La-doped polar orthorhombic HfO2 (Pca2₁) with La on 6.25% of cation sites and charge-compensating vacancies on 1.56% of O sites, (001) epitaxial film, biaxial strain of +1%, alloy modelled by one Hf30La2O63 SQS, spatially uniform switching via a tetragonal structure / r²SCAN (remark: not checked against measurements; the tetragonal structure is no minimum here, so the path may pass by others) / energy of the reversed state relative to the start, with the dopants left in place 42.3 meV per formula unit / spontaneous polarization (half the charge switched along c) 42.2 μC/cm²
bare, distorted (100) surface of cubic TaN, N atom (bonded to 2 C and Hf) of intact adsorbed Hf(NMe2)4, adsorption density 0.65 nm⁻² / r2SCAN on r2SCAN+rVV10 geometries (remark: the thin slab distorts; the surface is metastable, as it has a lower form; the hole is probably overscreened in this small cell; a charge-transfer final state, so the main line may lie higher) / Bader charge of N (with the core hole, counting its charge) -1.20 e / adsorbate's gain of Bader electrons with the core hole (which overstates the charge transfer) 0.66